When rhombohedral Cu2NiPd(11-20) surface [R-3m] (thickness t = 6.5 Å) is calculated with v2-sregTM, the DOS near E_F (about ±0.2 eV) is 0.868 states/eV per atom, the spin polarisation near the Fermi level is -42.52 % and the largest atomic spin magnetic moment is 0.650 Bohr magnetons.
When tetragonal Zn2CaSr3(110) surface [P4/mmm] (thickness t = 5.5 Å) is calculated with optB88-vdW (remark: doubtful), the DOS near E_F (about ±0.2 eV) is 0.791 states/eV per atom.
When orthorhombic WTa2(001) surface [Cmcm] (thickness t = 9.2 Å) is calculated with DFT-HSE06, the DOS near E_F (about ±0.2 eV) is 0.712 states/eV per atom.
When triclinic Mo6Nb2Ti [P-1] is calculated with mTASK, the DOS near E_F (about ±0.2 eV) is 0.588 states/eV per atom.
When monoclinic Ti3Zr2Si4(010) surface [P21/c] (thickness t = 13.5 Å) is calculated with DFT (LDA), the DOS near E_F (about ±0.2 eV) is 0.765 states/eV per atom.
When tetragonal NbScSi(100) surface [I4/mmm] (thickness t = 7.7 Å) is calculated with DFT-HSE06, the DOS near E_F (about ±0.2 eV) is 0.812 states/eV per atom.
We ran SOGGA on a thin (010)-oriented layer of Cu2Ba3O5 (thickness t ≈ 8 Å (ordered-cell indices), Pb substitution at the outermost Ba sites) and found that its DOS near E_F (about ±0.2 eV) is 0.454 states/eV per atom, its spin polarisation near the Fermi level is -52.32 % and its largest atomic spin magnetic moment is 0.249 Bohr magnetons.
When the (110) surface of NbV4W5 [P4/mmm] (6.5 Å film) is calculated with DFT-HSE06 (remark: doubtful), the DOS near E_F (about ±0.2 eV) is 0.736 states/eV per atom.
When orthorhombic GaPd8Ge2(001) surface [Immm] (thickness t = 17.4 Å) is calculated with r2SCAN+SOC, the DOS near E_F (about ±0.2 eV) is 0.350 states/eV per atom.
When the (001) surface of rock-salt InSe [Fm-3m] (17.4 Å film) is calculated with r2SCAN+SOC, the DOS near E_F (about ±0.2 eV) is 0.414 states/eV per atom.
When a thin (001)-oriented layer of Ti3Sc (~9 Å slab cut parallel to {0001} of the hexagonal parent structure, with Y occupying the outermost Sc sites) is calculated with DFT-PBEsol, the DOS near E_F (about ±0.2 eV) is 1.409 states/eV per atom.
When the (100) surface of TaCo2Al5 [I4/mmm] (9.7 Å film) is calculated with DFT-PBEsol, the DOS near E_F (about ±0.2 eV) is 0.568 states/eV per atom, the spin polarisation near the Fermi level is -12.56 % and the largest atomic spin magnetic moment is 0.549 Bohr magnetons.